* GdOBr (P4/nmm, #129), temperature: 300 K: r²SCAN+rVV10 median free path (heat carriers) 21 nm, median speed (heat carriers) 2.4 km/s, median lifetime (heat carriers) 8.6 ps
* Sr3Mn2TiO9 (P-3m1, #164), temperature: 600 K: r²SCAN+U median free path (heat carriers) 3.0 nm, median speed (heat carriers) 3.8 km/s, median lifetime (heat carriers) 1.2 ps
* ordered BeSe0.5S0.5 (P-4m2, #115), temperature: 600 K: r²SCAN median free path (heat carriers) 74 nm, median speed (heat carriers) 3.6 km/s, median lifetime (heat carriers) 18 ps
* GaAs (P4_2/mnm, #136), temperature: 300 K: r²SCAN+rVV10 median free path (heat carriers) 110 nm, median speed (heat carriers) 2.4 km/s, median lifetime (heat carriers) 38 ps
* alpha-NiMoO4, temperature: 600 K: r²SCAN+U median free path (heat carriers) 17 nm, median speed (heat carriers) 3.1 km/s, median lifetime (heat carriers) 4.5 ps
* In2Se3 (R-3c, #167), temperature: 300 K: r²SCAN+rVV10 median free path (heat carriers) 24 nm, median speed (heat carriers) 1.8 km/s, median lifetime (heat carriers) 12 ps
* KPrO2 (R-3m, #166), temperature: 600 K: r²SCAN median free path (heat carriers) 8.6 nm, median speed (heat carriers) 3.0 km/s, median lifetime (heat carriers) 2.8 ps
* Sr3Ca3TiS8 (R-3m, #166), temperature: 300 K: r²SCAN+rVV10 median free path (heat carriers) 50 nm, median speed (heat carriers) 2.9 km/s, median lifetime (heat carriers) 17 ps
* RuAl2 (I4/mmm, #139), temperature: 600 K: r²SCAN median free path (heat carriers) 12 nm, median speed (heat carriers) 3.6 km/s, median lifetime (heat carriers) 3.3 ps
* Ra2ScO3F (I4mm, #107), temperature: 300 K: r²SCAN median free path (heat carriers) 43 nm, median speed (heat carriers) 2.1 km/s, median lifetime (heat carriers) 17 ps
* Be4TeO7 (F-43m, #216), temperature: 300 K: r²SCAN median free path (heat carriers) 160 nm, median speed (heat carriers) 4.7 km/s, median lifetime (heat carriers) 27 ps
* ZnBeTe2 (P-4m2, #115), temperature: 300 K: r²SCAN+rVV10 median free path (heat carriers) 120 nm, median speed (heat carriers) 2.1 km/s, median lifetime (heat carriers) 46 ps
* MgGa2TeO6 (C2/c), at 300 K: r²SCAN median free path (heat carriers) 50 nm, median speed (heat carriers) 2.9 km/s, median lifetime (heat carriers) 14 ps
* CsSc5S8 (C2/m, #12), temperature: 600 K: r²SCAN median free path (heat carriers) 4.3 nm, median speed (heat carriers) 2.3 km/s, median lifetime (heat carriers) 1.8 ps
* TiOBr (Pmmn, #59), temperature: 300 K: r²SCAN+U+rVV10 median free path (heat carriers) 20 nm, median speed (heat carriers) 2.9 km/s, median lifetime (heat carriers) 7.5 ps
* YI3 (R-3, #148), temperature: 300 K: r²SCAN+rVV10 median free path (heat carriers) 14 nm, median speed (heat carriers) 1.1 km/s, median lifetime (heat carriers) 11 ps